MgV<sub>2</sub>S<sub>6</sub> [C2/m], +3% biaxial strain in the (001) plane, other dimensions held by r2SCAN (remark: without LO-TO splitting) => top optical phonon 535 cm⁻¹
TlBr2I [C2/m] by rVV10 => mean electron mass 0.47 electron masses
TiAgZn [P-6m2] by HSE06 => theoretical band gap 0.00 eV
SrPdAuSi<sub>2</sub> [I-4m2] by vdW-DF2 (remark: without LO-TO splitting) => top optical phonon 300 cm⁻¹
YTa<sub>2</sub>Ni<sub>2</sub> [I4/mmm] by HSE06 => volume 18.0 Å³ per atom
La<sub>2</sub>GeSi [Pmc2<sub>1</sub>] by PBEsol => resistivity at 300 K 63.1 μΩ cm
BaCa<sub>2</sub>S<sub>3</sub> [Immm] by r2SCAN => volume 27.7 Å³ per atom
AcZn<sub>2</sub>PN<sub>4</sub> [I-42m], +1.5% biaxial strain in the (100) plane by PBEsol => lowest optical phonon at the zone centre (negative if imaginary) 140.8 cm⁻¹, mean electronic relative permittivity 6.790, long-wavelength refractive index (mean over directions) 2.606
SiGe<sub>3</sub>S<sub>6</sub>Se<sub>2</sub> [P1] by rVV10 (remark: doubtful: it relaxed to a cell whose proportions differ from the given one's by over 8%) => energy of formation -0.40 eV per atom
Ca<sub>2</sub>LaNbO<sub>6</sub> [I4/m] by vdW-DF (remark: doubtful: it includes the strain energy of another functional's geometry) => energy of formation -3.18 eV per atom
YSc<sub>2</sub>In<sub>2</sub>N<sub>5</sub> [C2/m] by GW (G0W0 from r²SCAN) => theoretical band gap 2.40 eV
Si<sub>3</sub>CGe<sub>2</sub> [I-4m2] by HSE06 => volume 17.1 Å³ per atom
SrNiRuSiGe [C2221] by PBEsol => energy of formation -0.59 eV per atom
Li<sub>5</sub>CuO<sub>4</sub> [C2/m] by GW (G0W0 from HSE06) => theoretical smallest direct gap 4.594 eV
W<sub>2</sub>Co<sub>3</sub>Al [Cmmm], -3.6% biaxial strain in the (001) plane, other dimensions held by PET-OMat-S (machine-learned potential) => energy relative to the unstrained cell 58.94 meV/atom, mean in-plane stress, positive in tension -22.59 GPa
GaAlNSb [Cc] by r2SCAN => theoretical band gap 0.73 eV